Computed values

* Σ5 (310)[001] symmetric tilt grain boundary in fcc Cu, 40-site bicrystal, 3.6 Å wide at its narrowest, GBs every 12 Å, 450 eV basis cutoff, strained along the GB normal at 0 K with lateral lattice constants fixed, ε = 0 at the pristine bicrystal length, positive = tensile: PBEsol stress along the loading direction at 0% strain 0.9 GPa, stress along the loading direction at 3% strain 6.2 GPa, stress along the loading direction at 6% strain 10.4 GPa, stress along the loading direction at 9% strain 13.7 GPa, stress along the loading direction at 12% strain 16.0 GPa, stress along the loading direction at 15% strain 18.0 GPa
* Σ3 (112)[1-10] symmetric tilt grain boundary in bcc Mo, 20-site bicrystal, 2.7 Å wide at its narrowest, GBs every 13 Å, 450 eV basis cutoff, strained along the GB normal at 0 K with lateral lattice constants fixed, ε = 0 at the pristine bicrystal length, positive = tensile: r2SCAN stress along the loading direction at 18% strain 38.3 GPa, stress along the loading direction at 21% strain 40.5 GPa, stress along the loading direction at 21.75% strain 40.6 GPa